DFT results

orthorhombic SrCO3 (001)/cubic BeTe (110); r²SCAN+rVV10; ideal work of separation 0.69 J m⁻²; d_min (film–substrate) 1.57 Å; dipole-induced potential shift at the interface -2.26 eV
Ni(111) on Ca-ended CaZrO3(010) (orthorhombic perovskite structure); r²SCAN+rVV10; interface spacing 2.33 Å
cubic Nb3Au (100)/triclinic HfZrO4 (001) [baddeleyite (001)]; r²SCAN+rVV10; d_min (film–substrate) 2.17 Å; dipole-induced potential shift at the interface -0.07 eV
PdTe2 contact to 1L BiOCl; r²SCAN+rVV10; unrelaxed W_sep 0.219 J m⁻²; interface distance d 3.381 Å; WF of the contact 4.790 eV; vacuum level shift on adding the 2D layer -0.035 eV
monolayer arsenene on Bi(0001); r²SCAN+rVV10 with HSE06 band edges (remark: this method failed a lab check: a barrier's change between two contacts, against spectra); n-type SBH 0.528 eV; p-type SBH 1.577 eV
orthorhombic ScGe2 (010) contact to orthorhombic CaH2 (011); r²SCAN+rVV10 with HSE06 band edges (remark: this method failed a lab check: a barrier's change between two metals on one substrate); n-type SBH 0.61 eV; p-type SBH 3.51 eV
SrVO3/GaSb (100) Schottky junction; DFT (r2SCAN); interfacial energy -0.40 J m⁻²
Y0.5Bi0.5ScO3/Ca0.5Pb0.5HfO3 on Y0.5Bi0.5ScO3(001); a dielectric-dependent hybrid+SOC (remark: this method failed a lab check: barrier for electrons); conduction band offset (Ca0.5Pb0.5HfO3 relative to Y0.5Bi0.5ScO3) 0.253 eV
As substituting for Si at the MoSi2(110)/Si(111) interface, sheet concentration of 1.95×10¹⁴ atoms/cm²; DFT (r2SCAN) (remark: an idealized interface; this method failed its lab check); n-type Schottky barrier height 0.16 eV; Schottky barrier height for holes 0.62 eV
tetragonal NbRu (101)/cubic BaZrO3 (100); r²SCAN+rVV10; d_min (film–substrate) 2.09 Å; dipole-induced potential shift at the interface 1.87 eV
rhombohedral LaAlO3 (01-12)/cubic SrTiO3 (100), lattice match 3; r²SCAN+rVV10; work of separation W_sep 2.19 J m⁻²; closest approach of atoms across the junction 1.77 Å; dipole-induced energy shift at the interface -1.52 eV
bilayer with Mo0.25W0.75Te2 on top of WSe2; r²SCAN+rVV10 with HSE06 band edges (remark: this method failed a lab check: barrier for holes); valence band offset (WSe2 relative to Mo0.25W0.75Te2) -0.382 eV
I4/mcm Co2B(101) on P4mm PbTiO3(100); r²SCAN+rVV10; d_min (film–substrate) 1.91 Å; dipole-induced potential shift at the interface 0.36 eV
tetragonal TaRu (110)/rhombohedral Y6WO12 (10-11); r²SCAN+rVV10; d_min (film–substrate) 1.90 Å; dipole-induced potential shift at the interface 3.52 eV
cubic TiTc (111) contact to monoclinic As2Te3 (001); r²SCAN+rVV10 with HSE06 band edges (remark: this method failed a lab check: a barrier's change between two metals on one substrate); n-type SBH 0.07 eV; p-type SBH 0.60 eV
Gd3Si5/Si (100) Schottky junction, with segregated Ge; DFT (r2SCAN); interfacial energy 1.11 J m⁻²
TiN (001)/polar orthorhombic hafnia-structured ZrO2 (100) stack; r²SCAN+rVV10 with HSE06 band edges; n-type SBH 1.30 eV; vs experimental value: TiN on ZrO2: Schottky barrier for electrons 2 eV (film, in ZrO2/SrO/ZrO2 capacitor stack, approximate, internal photoemission)
tetragonal Pt2Si (112)/tetragonal SnO2 (100); r²SCAN+rVV10 (remark: this method failed a lab check: work of separation); ideal work of separation 1.43 J m⁻²
cubic RuAl (110)/cubic Sr3SnO (110); r²SCAN+rVV10; ideal work of separation 1.32 J m⁻²; d_min (film–substrate) 2.63 Å; ΔΦ (RuAl relative to Sr3SnO) 2.97 eV
cubic CdTe (100) on tetragonal Ba2ZrO4 (001); r²SCAN+rVV10 with HSE06 band edges; valence band offset (CdTe relative to Ba2ZrO4) 1.72 eV; conduction band offset (CdTe relative to Ba2ZrO4) -1.60 eV
Ru (0001)/B-terminated ScB2 (11−21) stack; r²SCAN+rVV10; ideal work of separation 5.02 J m⁻²; interfacial work of adhesion (bounded above by 2γ of the metal) 5.02 J m⁻²; Young contact angle θY 57 °; interface spacing 1.48 Å
cubic CeO2 (110)/tetragonal HgCdTe2 (100) [zincblende (110)]; r²SCAN+rVV10; ideal work of separation 0.51 J m⁻²; d_min (film–substrate) 2.22 Å; dipole-induced potential shift at the interface -1.75 eV
tetragonal TeO2 (100) on rhombohedral RbDyS2 (11-20); r²SCAN+rVV10 with HSE06 band edges (remark: 4f levels left out); valence band offset (TeO2 relative to RbDyS2) -0.86 eV; conduction band offset (TeO2 relative to RbDyS2) 0.13 eV
orthorhombic PtSi (100)/monoclinic PrNbO4 (010); r²SCAN+rVV10; d_min (film–substrate) 1.71 Å; dipole-induced potential shift at the interface 1.55 eV
Ir (111)/Sr2TiO4 (001) stack; r²SCAN+rVV10 (remark: the interface didn't stay intact; this method failed a lab check: a work of adhesion's change between two substrates); ideal work of separation 1.10 J m⁻²; interfacial work of adhesion (bounded above by 2γ of the metal) 1.10 J m⁻²; Young contact angle θY 128 °
orthorhombic AlInN2 (110) [wurtzite (10-10)] on tetragonal BaS3 (101); r²SCAN+rVV10 with HSE06 band edges; valence band offset (AlInN2 relative to BaS3) -0.09 eV; conduction band offset (AlInN2 relative to BaS3) -0.03 eV
tetragonal CuGaSe2 (101) on tetragonal CuInS2 (101), lattice match 2; r²SCAN+rVV10 with dielectric-dependent hybrid r²SCAN band edges (remark: not checked against measurements); valence band offset (CuGaSe2 relative to CuInS2) 0.19 eV; conduction band offset (CuGaSe2 relative to CuInS2) 0.35 eV
junction between Ge and Si0.84375Ge0.15625 grown on Si0.9375Ge0.0625(110); HSE06+SOC; conduction band offset (Si0.84375Ge0.15625 relative to Ge) -0.131 eV; valence band offset (Ge relative to Si0.84375Ge0.15625) 0.919 eV; computed Eg(Ge) 0.239 eV; computed Eg(Si0.84375Ge0.15625) 1.027 eV
crystalline IrW/a-HfO2 interface, with 7 interfacial O atoms per nm²; r²SCAN with HSE06 band edges (remark: a learned potential made the glass; doubtful); p-type SBH 2.596 eV
HfMo2/AlN (0001) Schottky junction; r²SCAN with HSE06 band edges (remark: this method failed its lab check); n-type SBH 2.86 eV; p-type SBH 2.75 eV
CuAu (101)/Li3PO4 (010) stack; r²SCAN+rVV10; interface spacing 2.43 Å
PtGe on GaN(10-10); r²SCAN with HSE06 band edges (remark: this method failed its lab check); n-type SBH 0.94 eV; p-type SBH 2.22 eV